GeSn3TeSe3 in Imma, Imma ordering, 42% unlike pairs
functional: DFT-PBEsol
volume: 26 Å³/atom

Fe3Ir in P4/mmm
functional: BEEF-vdW
volume: 13 Å³/atom

TaRh2 in Cmcm
functional: DFT-r2SCAN
volume: 15 Å³/atom

NaAlSiTe4 in I-4
functional: vdW-DF-C09
volume: 33 Å³/atom